Simulation summary

HSE06 run on TaCr2C2N [Amm2] finished: average volume per atom = 9.0 Å3/atom
LDA run on NaIrS2 [R-3m] finished: average volume per atom = 17.0 Å3/atom
LDA run on Rh2CuAl [Fm-3m] finished: average volume per atom = 12.6 Å3/atom
PBEsol run on Ag2Rh5 [I4/mmm] finished: average volume per atom = 14.4 Å3/atom
PBEsol run on TaVCu6Zn4 [I4/mmm], at 20 GPa finished: average volume per atom = 11.4 Å3/atom
r²SCAN run on SnGe9 [I-4m2] finished: average volume per atom = 24.0 Å3/atom
BEEF-vdW run on Ta5Ru [C2/m] finished: average volume per atom = 17.5 Å3/atom
LDA run on D022 VAl3 finished: average volume per atom = 13.9 Å3/atom
rMS-RPBEl run on Ti4SiCN2 [Pmm2] finished: average volume per atom = 13.1 Å3/atom
PBEsol run on Mg3ScS4 [Cmmm] finished: average volume per atom = 17.4 Å3/atom
r²SCAN run on Sc3CoAl3Si2 [P-62m] finished: average volume per atom = 16.4 Å3/atom
LDA run on MnCuAl2 [P4/mmm] finished: average volume per atom = 12.3 Å3/atom
vdW-DF-cx run on NbCdI4 [C2/m] finished: average volume per atom = 32.9 Å3/atom
PBEsol run on NaGaI4 [I-4] finished: average volume per atom = 44.4 Å3/atom
LDA run on NaClF2 [P63/mmc] finished: average volume per atom = 15.5 Å3/atom
r²SCAN run on LiS [P-1] finished: average volume per atom = 17.8 Å3/atom